formula & symmetry & functional & result \\
\hline
Na$_{5}$SiAs$_{3}$ & P2$_{1}$/c & r2SCAN shifted to the HSE06 gap & zero-frequency electronic refractive index 2.76; ion-clamped dielectric constant 7.59; real refractive index (589 nm) 3.40; long-wavelength birefringence 0.078; birefringence (λ = 589 nm) 0.122; direct absorption onset at α = 1 μm⁻¹ 1.73 eV \\
GeAs4Te7 & P-3m1 & r2SCAN+rVV10 shifted to the HSE06 gap & zero-frequency electronic refractive index 7.50; ion-clamped dielectric constant 56.3; real refractive index (589 nm) 4.95; long-wavelength birefringence 0.715; birefringence (λ = 589 nm) 1.227; direct absorption onset at α = 1 μm⁻¹ 0.62 eV \\
CdMn$_{5}$Cl$_{12}$ & C2/m & r2SCAN+U+rVV10 shifted to the HSE06 gap & zero-frequency electronic refractive index 1.82; ion-clamped dielectric constant 3.32; real refractive index (589 nm) 1.85; long-wavelength birefringence 0.047; birefringence (λ = 589 nm) 0.050; Abbe number 40 \\
LiPaCl$_{6}$ & C2/m & r2SCAN+rVV10 shifted to the HSE06 gap & zero-frequency electronic refractive index 1.85; ion-clamped dielectric constant 3.41; real refractive index (589 nm) 1.89; long-wavelength birefringence 0.039; birefringence (λ = 589 nm) 0.046; Abbe number 24 \\
Cl6 Li1 Np1 Pb1 & P3̄1c & r2SCAN+rVV10 shifted to the HSE06 gap & zero-frequency electronic refractive index 1.83; ion-clamped dielectric constant 3.35; real refractive index (589 nm) 1.87; long-wavelength birefringence 0.040; birefringence (λ = 589 nm) 0.047; Abbe number 31 \\
CeCd$_{2}$MnO$_{6}$ & P2$_{1}$/c & r2SCAN+U shifted to the HSE06 gap & zero-frequency electronic refractive index 2.35; ion-clamped dielectric constant 5.51; real refractive index (589 nm) 2.47; long-wavelength birefringence 0.051; birefringence (λ = 589 nm) 0.056; Abbe number 15 \\
ZnHfN2 & R-3m & r2SCAN shifted to the HSE06 gap & zero-frequency electronic refractive index 2.57; ion-clamped dielectric constant 6.59; real refractive index (589 nm) 2.72; long-wavelength birefringence 0.086; birefringence (λ = 589 nm) 0.094; direct absorption onset at α = 1 μm⁻¹ 3.27 eV \\
C$_{13}$H$_{15}$Cl$_{2}$NO$_{2}$ & P-1 & r2SCAN+rVV10 shifted to the HSE06 gap & zero-frequency electronic refractive index 1.90; ion-clamped dielectric constant 3.61; real refractive index (589 nm) 2.08; long-wavelength birefringence 0.732; birefringence (λ = 589 nm) 1.077; direct absorption onset at α = 1 μm⁻¹ 2.68 eV \\
Cs$_{6}$SI$_{2}$Cl$_{2}$ & C2/m & r2SCAN+rVV10 shifted to the HSE06 gap & zero-frequency electronic refractive index 1.65; ion-clamped dielectric constant 2.73; real refractive index (589 nm) 1.70; long-wavelength birefringence 0.024; birefringence (λ = 589 nm) 0.043; direct absorption onset at α = 1 μm⁻¹ 2.78 eV \\
Tm$_{2}$MoSbO$_{8}$ & Cmmm & r2SCAN+U shifted to the HSE06 gap & zero-frequency electronic refractive index 2.16; ion-clamped dielectric constant 4.68; real refractive index (589 nm) 2.27; long-wavelength birefringence 0.281; birefringence (λ = 589 nm) 0.345; Abbe number 13 \\
Cs$_{5}$RbCl$_{6}$ & C2/m & r2SCAN+rVV10 shifted to the HSE06 gap & zero-frequency electronic refractive index 1.57; ion-clamped dielectric constant 2.47; real refractive index (589 nm) 1.59; long-wavelength birefringence 0.000; birefringence (λ = 589 nm) 0.000; Abbe number 49 \\
Na$_{2}$AgAcCl$_{6}$ & R3 & r2SCAN+rVV10 shifted to the HSE06 gap & zero-frequency electronic refractive index 1.71; ion-clamped dielectric constant 2.93; real refractive index (589 nm) 1.74; long-wavelength birefringence 0.014; birefringence (λ = 589 nm) 0.015; Abbe number 42 \\